## first intermediate in the cleavage of the Si–Ge bond of the SiGe cluster model SiH2(GeH3)-GeH3 by OH⁻ in water, 1 further explicit water, etchant at 1 mol/L, associative path; at this point: adduct
B3LYP-D4/C-PCM results
length of the Si–Ge bond to the leaving group: 2.987 Å
new Si–O bond length: 1.739 Å
∠(new ligand–central atom–leaving group): 174 °

## first intermediate in the aqueous oxidation of the Si-Ge bond of SiH(OH)2-GeH3 (a cluster model of SiGe) by H2O2 with HCl, 3 further explicit waters, etchant at 1 mol/L, its parts already together, multistep oxidation; at this point: adduct
B3LYP-D4/C-PCM results
length of the Si–Ge bond to the leaving group: 2.400 Å

## first transition state in the aqueous oxidation of the Si-Ge bond of Si(GeH3)3-GeH3 (a cluster model of SiGe) by H2O2 with NH3, 3 further explicit waters, etchant at 1 mol/L, its parts already together, multistep oxidation; at this point: Si-O forms
B3LYP-D4/C-PCM results
length of the Si–Ge bond to the leaving group: 2.394 Å
imaginary frequency (absolute value): 73 cm^-1
incipient Si–O bond length: 2.238 Å
attack angle relative to the bond to the leaving group: 85 °